Simulation summary

formula; symmetry; case; method; remark; density of states within about 0.2 eV of the Fermi energy [states/eV per atom]
FeNiSi4; R-3m; (11-20) surface, 5.7 Å film; DFT (LDA); doubtful; 0.494
(110) CuZr2 surface; C2/m; 9.0 Å thick; DFT (PBEsol); -; 1.164
(111) bcc niobium surface; -; 8.5 Å thick; DFT (PBEsol); -; 1.294
YPbPS; P4/mmm; (110) surface, 11.6 Å film; rev-vdW-DF2; doubtful; 0.074
nisbite (nickel diantimonide); -; (010) surface, 9.4 Å thick; DFT (r2SCAN); -; 0.503
(100) ZrCuSiAs surface; P4/nmm; 9.1 Å thick; RPBE; -; 0.404
SrAg2Si2; I4/mmm; -; DFT (LDA); -; 0.285
PdNiSi; P-62m; -; DFT (PBEsol); -; 0.251